Simulation summary

Q: What does HSE06 on r2SCAN geometries give for a Ga atom (bonded to 5 O; 3.07 Å from the defect) at an O vacancy (charge +2; the missing O was bonded to 3 In and 1 Ga; nearest metals In at 2.2 Å, In at 2.3 Å, In at 2.5 Å, Ga at 2.6 Å and Ga at 3.1 Å) in amorphous 2:1:3 indium-gallium-zinc oxide (remark: such values missed their lab check; a learned potential made the glass)?
A: The nuclear quadrupole coupling constant C_Q of ⁷¹Ga is 6.4 MHz.

Q: What does HSE06 on r2SCAN+rVV10 geometries give for layered hexagonal phase of GaN with a neodymium cation fraction of 25%, constrained to stay flat (σ = 0, single SQS configuration, Ga$_{36}$Nd$_{12}$N$_{48}$) (remark: this method missed its lab check; 4f levels left out)?
A: The theoretical VBM–CBM gap (counting any defect levels) is 1.98 eV.